First-principles data

Crystal  Symmetry  Case  Method  Ionization potential [eV]
SrO4Cl2  Ccce  sheet, 1 layer thick  HSE06+D3  5.72
barium aluminum sulfide  -  (100) film, approximately 8 Å thick, indexed in the unit cell of the ordered structure  HSE06  7.01
SrHOI  Pnma  (010) surface, 6.3 Å film  r2SCAN+D3(BJ)  5.27
ordered AlP0.75As0.25  P3m1  (11-20) surface, 7.8 Å thick film  HSE06  6.22
BiF3  Pnma  (100) surface, 9.8 Å film  HSE06  8.52
Sc6PtSe5  C2/m  (010) surface, 5.7 Å thick film  HSE06  3.33
Sb2SeTe2  P-1  sheet, thickness of 2 layers  r2SCAN+D3(BJ)  5.00
MgIn2As2  P63/mmc  (11-20) surface, 8.1 Å film  r²SCAN  4.36
ScInS3  Cmc21  sheet, 1 layer thick  LDA  6.69
Li2O  P42/mnm  (001) surface, 13.8 Å film  SCAN  5.15
AcLaS4  -  (010) film, ca. 8 Å thick, in the ordered crystal's own setting, outermost Ac sites occupied by Y  SOGGA  4.54
K2Pb2Ge2O7  P-3  (10-10) surface, 15.0 Å film  r2SCAN+rVV10  5.04
Pb4CdTe5  C2/m  (100) surface, 7.7 Å thick film  GGA-PBEsol  4.60
Cs2In2As2S  -  (110) film, about 12 Å thick (on the ordered crystal's own axes), with K for the outermost Cs  r²SCAN  3.88
AgBiSTe  P4/nmm  (100) surface, 4.7 Å thick film  HSE06  5.30
KIrS2  R3m  (11-20) surface, 9.2 Å film  r²SCAN  3.48